First-principles data

r²SCAN gives Ag1 Cu1 Ir4 (space group Amm2) a lattice constant a of 4.491 Å, a lattice constant b of 8.037 Å, a lattice constant c of 4.752 Å, a density of 18.21 g/cm³, a mean distance to the nearest neighbour of 2.628 Å and a mean distance from Ag to its 12 nearest neighbours of 2.742 Å.
r²SCAN predicts that a neutral P-on-Al antisite in Ga3AlPAs3 (space group Pmm2) (32-atom cell, from the pure elements) has a formation energy of 3.32 eV.
MACE-MPA-0 (machine-learned potential) gives BaCu2InS4 (space group I-42m) a formation energy of -0.77 eV/atom.
HSE predicts that the (001) facet of In1 Po1 Rb1 (space group Cmcm) (8.3 Å thick film) (remark: doubtful: it includes the strain energy of another functional's geometry) has a surface energy of 0.26 J/m2.
r²SCAN+D3(BJ) predicts that a 2D sheet of Mo2 Re1 S8 W1 (space group Cm) (1 monolayer) has a mean distance to the nearest neighbour of 2.392 Å, a height between the outermost atoms of 3.095 Å, a lattice constant a of 3.229 Å and a lattice constant b of 11.00 Å.
MACE-MPA-0 (machine-learned potential) gives As2 Eu2 Ge1 (space group Cmc2<sub>1</sub>) a bulk modulus of 46 GPa.
rVV10 predicts that As1 P1 (space group P2<sub>1</sub>/m) has a density of states within about 0.4 eV of the Fermi level of 0.177 states/eV per atom.
r²SCAN gives the (001) facet of Co1 Ti2 (space group I4/mmm) (9.5 Å thick film) a magnetic moment of 0.50 μB/atom.